Simulation summary

r2SCAN gives AgIrEuH6 in F-43m, #216 a nearest neighbours (Ir–H) of 1.67 Å, a nearest neighbours (Ag–H) of 2.55 Å and a nearest neighbours (Eu–H) of 2.55 Å. r2SCAN gives NiAs-type nickel polonide a nearest neighbours (Ni–Ni) of 2.68 Å and a nearest neighbours (Ni–Po) of 2.76 Å. r2SCAN gives SnNi2Ba in Pmmn, #59 a nearest neighbours (Ni–Sn) of 2.56 Å and a nearest neighbours (Ba–Ni) of 3.05 Å. r2SCAN gives ScSrLiF6 in P-31c, #163 a nearest neighbours (Sc–F) of 2.01 Å, a nearest neighbours (Li–F) of 2.03 Å and a nearest neighbours (Sr–F) of 2.44 Å. r2SCAN+rVV10 gives CaLiNa2Cl5 in Cmc2_1, #36 a nearest neighbours (Li–Cl) of 2.28 Å, a nearest neighbours (Ca–Cl) of 2.67 Å and a nearest neighbours (Na–Cl) of 2.77 Å. r2SCAN+rVV10 gives ZnPbK2Cl6 in R-3, #148 a nearest neighbours (Zn–Cl) of 2.46 Å, a nearest neighbours (Pb–Cl) of 2.85 Å and a nearest neighbours (K–Cl) of 3.10 Å. r2SCAN+rVV10 predicts that In2BiSe4 in I4/m, #87 has a nearest neighbours (In–Se) of 2.62 Å and a nearest neighbours (Bi–Se) of 2.96 Å. r2SCAN predicts that GaNiHf4 in I422, #97 has a nearest neighbours (Ni–Ga) of 2.58 Å and a nearest neighbours (Hf–Ga) of 2.80 Å. r2SCAN predicts that BiPtInO6 in P42nm has a nearest neighbours (Pt–O) of 2.00 Å, a nearest neighbours (Bi–O) of 2.13 Å and a nearest neighbours (In–O) of 2.13 Å. r2SCAN predicts that Cu4MgSc2Y in R-3m, #166 has a nearest neighbours (Mg–Cu) of 2.62 Å, a nearest neighbours (Sc–Cu) of 2.74 Å and a nearest neighbours (Y–Cu) of 2.91 Å. r2SCAN+rVV10 predicts that C16H8F6O2 in P21/c has a nearest neighbours (H–O) of 0.98 Å, a nearest neighbours (C–H) of 1.08 Å, a nearest neighbours (C–C) of 1.21 Å, a nearest neighbours (C–F) of 1.35 Å and a nearest neighbours (C–O) of 1.35 Å. r2SCAN gives Zn2Pt3Hf in P-3m1, #164 a nearest neighbours (Pt–Zn) of 2.55 Å and a nearest neighbours (Hf–Pt) of 2.74 Å. r2SCAN gives Mg5Y3 in Cmmm, #65 a nearest neighbours (Y–Mg) of 3.17 Å and a nearest neighbours (Mg–Mg) of 3.23 Å. r2SCAN+U gives Np3SmK4O12 in P-1, #2 a nearest neighbours (Np–O) of 1.97 Å, a nearest neighbours (Sm–O) of 2.30 Å and a nearest neighbours (K–O) of 2.96 Å. r2SCAN+rVV10 predicts that FeO7S in P-1, #2 has a nearest neighbours (O–O) of 1.19 Å, a nearest neighbours (S–O) of 1.42 Å and a nearest neighbours (Fe–O) of 1.76 Å. r2SCAN+U predicts that Ta6FeMn2O18 in C2/m, #12 has a nearest neighbours (Ta–O) of 1.97 Å, a nearest neighbours (Fe–O) of 2.08 Å and a nearest neighbours (Mn–O) of 2.13 Å. r2SCAN predicts that InZn2Y8 in C2/m, #12 has a nearest neighbours (Y–Zn) of 2.97 Å and a nearest neighbours (Y–In) of 3.16 Å. r2SCAN gives ZnAu2Ag in Cmmm, #65 a nearest neighbours (Ag–Au) of 2.84 Å and a nearest neighbours (Au–Zn) of 2.84 Å. r2SCAN+U+rVV10 predicts that Cs3Cd2MnBr9 in P-3m1 has a nearest neighbours (Mn–Br) of 2.68 Å, a nearest neighbours (Cd–Br) of 2.75 Å and a nearest neighbours (Cs–Br) of 3.85 Å. r2SCAN+U+rVV10 gives Ni3P4O14 in P-1, #2 a nearest neighbours (P–O) of 1.50 Å and a nearest neighbours (Ni–O) of 1.92 Å. r2SCAN predicts that RbLiOs2O8 in C2/m has a nearest neighbours (Os–O) of 1.73 Å, a nearest neighbours (Li–O) of 2.04 Å and a nearest neighbours (Rb–O) of 2.92 Å. r2SCAN predicts that Fr2RuF6 in P-3m1 has a nearest neighbours (Ru–F) of 1.93 Å and a nearest neighbours (Fr–F) of 3.21 Å. r2SCAN predicts that Al2Zn17 in R-3m, #166 has a nearest neighbours (Zn–Zn) of 2.40 Å and a nearest neighbours (Zn–Al) of 2.63 Å. r2SCAN+rVV10 gives PaPb3Tl2Se6 in C2/m, #12 a nearest neighbours (Pa–Se) of 2.87 Å, a nearest neighbours (Pb–Se) of 2.96 Å and a nearest neighbours (Tl–Se) of 3.17 Å. r2SCAN predicts that Ta4GeC2As in P-6m2, #187 has a nearest neighbours (Ta–C) of 2.21 Å, a nearest neighbours (Ta–As) of 2.65 Å and a nearest neighbours (Ta–Ge) of 2.68 Å. r2SCAN predicts that Ga4Rh2ScY in Amm2, #38 has a nearest neighbours (Ga–Ga) of 2.53 Å, a nearest neighbours (Rh–Ga) of 2.55 Å, a nearest neighbours (Y–Rh) of 2.78 Å and a nearest neighbours (Sc–Rh) of 2.79 Å. r2SCAN+rVV10 gives Cs2CuCl3F in Immm a nearest neighbours (Cu–Cl) of 2.26 Å, a nearest neighbours (Cu–F) of 2.65 Å and a nearest neighbours (Cs–F) of 3.08 Å. r2SCAN predicts that Al2TaTi3N2 in P3m1, #156 has a nearest neighbours (Ti–N) of 2.07 Å, a nearest neighbours (Ta–N) of 2.17 Å and a nearest neighbours (Ti–Al) of 2.81 Å. r2SCAN predicts that RhNbTa2 in Fm-3m, #225 has a nearest neighbours (Ta–Nb) of 2.78 Å and a nearest neighbours (Ta–Rh) of 2.78 Å. r2SCAN gives MnFeSi2 in P21 a nearest neighbours (Fe–Si) of 2.26 Å and a nearest neighbours (Mn–Si) of 2.30 Å. r2SCAN gives Co3FeN in Pm-3m, #221 a nearest neighbours (Co–N) of 1.86 Å and a nearest neighbours (Fe–Co) of 2.63 Å. r2SCAN predicts that Zr6IrAs2 in P-62m has a nearest neighbours (Zr–Ir) of 2.66 Å and a nearest neighbours (Zr–As) of 2.86 Å.